First-principles data

| compound | method | remark | result |
|---|---|---|---|
| I4/mmm WSi2(001) on P42/mmc PtS(101) | r2SCAN+rVV10 with HSE06 band edges | this method failed a lab check: a barrier's change between two metals on one substrate | barrier height Φ<sub>Bn</sub> 0.95 eV; barrier height Φ<sub>Bp</sub> 0.62 eV |
| a-Hf<sub>0.9</sub>Mg<sub>0.1</sub>O<sub>1.63</sub>N<sub>0.18</sub> deposited on 4H-SiC | dielectric-dependent PBE0 | a learned potential made the glass | computed energy gap of the insulator 5.454 eV |
| Fm-3m CrN(100) on Fm-3m CaTe(100) | r2SCAN+rVV10 | - | work of separation 0.70 J m-2; minimum distance across the interface d<sub>min</sub> 2.52 Å; interface dipole barrier 0.30 eV |
| P6<sub>3</sub>/mmc Pr (0001) on top of Cmcm V<sub>2</sub>B<sub>3</sub> (111) | r2SCAN+rVV10 | - | work of separation 3.27 J m-2; minimum distance across the interface d<sub>min</sub> 2.60 Å; contact potential difference (CPD) -1.45 eV |
| Pm-3m ErMg (110) on top of C2/m BiSe<sub>2</sub> (100) | r2SCAN+rVV10 | - | minimum distance across the interface d<sub>min</sub> 2.61 Å; interface dipole barrier -1.69 eV |
| I-42d CuGaSe<sub>2</sub> (101) on top of Cmc2<sub>1</sub> SrBi<sub>2</sub>Ta<sub>2</sub>O<sub>9</sub> (110) | r2SCAN+rVV10 | - | work of separation 0.72 J m-2; minimum distance across the interface d<sub>min</sub> 1.85 Å; interface dipole barrier 0.47 eV |
| P2/c ScTaO<sub>4</sub> (010) on top of R-3c Ga<sub>2</sub>O<sub>3</sub> (10-11) | r2SCAN+rVV10 | - | work of separation 1.63 J m-2; minimum distance across the interface d<sub>min</sub> 1.93 Å; interface dipole barrier -0.86 eV |
| P-3m1 La<sub>2</sub>O<sub>3</sub> (0001) on top of Pnma NiSi (001) | r2SCAN+rVV10 | this method missed its lab check | film ε<sub>∞</sub>,zz (z along the surface normal) 4.41 |
| Pnma Fe<sub>3</sub>C (110) on top of P-3m1 Mg<sub>3</sub>Sb<sub>2</sub> (10-11) | r2SCAN+rVV10 | this method failed a lab check: work of separation | work of separation 1.64 J m-2 |
| P4<sub>2</sub>/mnm SnO<sub>2</sub> (110) with a P-4m2 InGaSb<sub>2</sub> (100) [zincblende (110)] overlayer | r2SCAN+rVV10 with HSE06 band edges | - | VBO (InGaSb<sub>2</sub> − SnO<sub>2</sub>) 3.07 eV; CBO (InGaSb<sub>2</sub> − SnO<sub>2</sub>) 0.33 eV |
| P-6m2 TaN (10-11) on top of Pnma GeS (100) | r2SCAN+rVV10 | - | minimum distance across the interface d<sub>min</sub> 2.41 Å; interface dipole barrier 0.54 eV |
| largely disordered Ca<sub>3</sub>Ni in contact with a-HfO<sub>2</sub> | r2SCAN with HSE06 band edges | a learned potential made the glass; doubtful | barrier height Φ<sub>Bp</sub> 4.572 eV |